DFT results

HSE06 gives MgZn2BeTe4 (I-4) a computed band gap of 2.84 eV.